Calculated properties

compound, case, theory, remark, result
Si monovacancy near the interface between SiO2 and Si(111), "1.9 Å into the Si from interface 1, at a site bonded to 4 Si", HSE, one site in one model; a metastable level; a nearby site is lower; a lower state of another sort isn't counted; this method missed its lab check, thermodynamic transition level ε(0/-1) relative to the Si valence band maximum 1.06 eV; CTL (0/-1) depth below the Si CBM 0.06 eV; defect level (0/-1) above E_V of a-SiO2 4.56 eV; energy from the 0/-1 transition level up to the amorphous SiO2 CBM 2.91 eV
near-interface V_Si decorated with H at the HfO2–Si(001) interface, 3.1 Å into the silicon from its upper (001) interface with HfO2 (interface 1), r²SCAN, one site in one model; the passivant doesn't stay bonded at the defect; includes a wider rearrangement of the stack; its rebonding leaves an atom further out short of a bond; the defect moves or rebonds away from this site; its depth differs with its charge; the same calculation in HSE06 missed its lab check, thermodynamic transition level ε(+3/+2) relative to the Si valence band maximum 0.29 eV
O vacancy near the interface of HfO2/SiO2 on Si(110), "within the amorphous SiO2 layer adjoining the upper (110) silicon surface, at a distance of 0.2 Å from interface 1, 2 Si in the site's first shell", HSE, one site in one model; one charge is only metastable; not converged with the cell's size; this method missed its lab check, thermodynamic transition level ε(-1/-2) relative to the Si valence band maximum 1.33 eV; CTL (-1/-2) depth below the Si CBM -0.20 eV; defect level (-1/-2) above E_V of a-SiO2 4.87 eV; energy from the -1/-2 transition level up to the amorphous SiO2 CBM 2.60 eV; defect level (-1/-2) above E_V of a-HfO2 4.18 eV; energy from the -1/-2 transition level up to the amorphous HfO2 CBM 1.37 eV